DFT results

pristine TiN(100), reaction [CH3O]* + Mo(CO)6 → [CH3O]Mo(CO)5* + CO at a full inhibitor layer of trimethoxy(propyl)silane (bound by Si(nPr)(OMe)3 → SiC5H13O2* + CH3O*; 1.7 per nm²), less one molecule per cell,, in-plane cell area 1.78 nm², pressure of the gas 10 Pa by transition-state theory on rev-vdW-DF2//r2SCAN+rVV10 (remark: not checked against measurements; an upper limit; other bonds change too; with estimated vibrations) -> Arrhenius desorption energy E_des of the gaseous product, T = 250 °C 1.08 eV, log10[k_des(product) (s⁻¹)] at 250 °C 7.0
bare W(110) slab, tris(methylcyclopentadienyl)yttrium adsorbed on a full inhibitor layer of (dimethylamino)trimethylsilane (bound by SiMe3(NMe2) → SiC5H14N* + ½ H2; 2.0 per nm²), lateral cell area: 1.48 nm² by rev-vdW-DF2//r2SCAN+rVV10 (remark: not checked against measurements) -> molecular E_ads, negative for exothermic adsorption -0.67 eV
bare Ru(0001) slab, reaction HfCp(NMe2)3 → Hf(C5H5)(NMe2)2* + NMe2* (HfCp(NMe2)3 = (cyclopentadienyl)tris(dimethylamido)hafnium) at a full inhibitor layer of octylphosphonic acid (bound by OctPO3H2 → PC8H18O3* + ½ H2; 5.7 per nm²), in-plane cell area 1.57 nm², pressure of the gas 10 Pa by transition-state theory on rev-vdW-DF2//r2SCAN+rVV10 (remark: not checked against measurements; a surface atom is drawn up, over an unknown barrier; from a constrained structure, not a true saddle; with estimated vibrations) -> base-10 logarithm of the unimolecular rate constant from the adsorbed state in s⁻¹ at 250 °C -90.7
a-HfO2 (6.7 OH/nm²), reaction O-H* + Hf(MeCp)2Me(OMe) → O-Hf(MeCp)2Me* + MeOH (Hf(MeCp)2Me(OMe) = methoxo(methyl)bis(methylcyclopentadienyl)hafnium) at a full inhibitor layer of ethanol (bound by EtOH + OH* → C2H5O* + H2O; 5.9 per nm²), lateral cell area: 1.19 nm² by HSE06-D3(BJ)//r2SCAN+rVV10 (remark: not checked against measurements; a surface atom is drawn up, over an unknown barrier; one patch of a glass that a learned potential made) -> ΔE, separated reactants → adsorbed products 1.34 eV
a-SiO2 (4.1 OH/nm²), tricarbonyl(trimethylenemethane)ruthenium adsorbed on a full inhibitor layer of (dimethylamino)dimethyl(3,3,3-trifluoropropyl)silane (bound by SiMe2(C2H4CF3)(NMe2) + H* → SiC5H10F3* + C2H7N; 2.1 per nm²), lateral cell area: 1.45 nm² by transition-state theory on ωB97M-V//r2SCAN+rVV10 (remark: not checked against measurements; one patch of a glass that a learned potential made; the slab has a lower form; with estimated vibrations) -> molecular desorption activation energy from the local Arrhenius slope at 250 °C 0.54 eV, log10[k_des,mol (s⁻¹)] at 150 °C 11.2, log10[k_des,mol (s⁻¹)] at 250 °C 12.4
bare Cu(111) slab, tricarbonyl(trimethylenemethane)ruthenium adsorbed on a full inhibitor layer of p-toluidine (bound by toluidine → C7H8N* + ½ H2; 4.0 per nm²), less one molecule per cell,, in-plane cell area 1.48 nm², pressure of the gas 10 Pa by transition-state theory on rev-vdW-DF2//r2SCAN+rVV10 (remark: not checked against measurements; with estimated vibrations) -> log10(θ) at adsorption-desorption equilibrium for the intact molecule, 250 °C, reactions ignored -9.2